Compound; Symmetry; System; lab value; Theory; Remark; Result
Mo4GeSn3; P-6m2; -; -; HSE06; without LO-TO splitting; highest Γ-point phonon frequency 261 cm^-1
MgO; P3m1; +2.4% [11̄00]/[112̄0] shear strain; unstrained MgO (phase not stated): band gap 7.8 eV (bulk value, approximate); revPBE0; -; computed E_gap 6.0 eV
LuCuO₂; P6₃/mmc; -; -; r²SCAN; -; "Hill-averaged shear modulus G_H 40.19 GPa; modulus of elasticity (Hill average) 107.0 GPa; elastic stiffness coefficient c11 166.2 GPa; elastic stiffness coefficient c12 28.50 GPa; elastic stiffness coefficient c13 81.19 GPa"
AgZnPO₄; I4̄; biaxial ε_∥ = -0.8%, (001) plane; -; PBEsol; -; "ΔE vs. the undeformed cell 0.347 meV per atom; half-trace of the in-plane stress tensor (compression negative) -0.405 GPa"
GaAl₂As₂Sb; P3m1; -; -; r2SCAN+rVV10; -; formation energy per atom -0.4 eV atom⁻¹
Cs₂PbMnBr₆; P3̄m1; -; -; HSE06; -; "density ρ 4.222 g/cm^3; average nearest-neighbor distance ⟨d_NN⟩ 2.969 angstrom; unit cell dimension a 7.915 angstrom; cell length c 7.304 angstrom; mean distance between the lead site and the 6 closest atoms 3.014 angstrom"
Pb₃Zn₃SeTe₅; P3m1; at 1.5 GPa; -; MACE-MPA-0 (machine-learned potential); -; average volume per atom 34 A^3/atom
RhIn₂; Cmc2₁; -3% [001] uniaxial strain; -; MACE-MPA-0 (machine-learned potential); without LO-TO splitting; highest Γ-point phonon frequency 202 cm^-1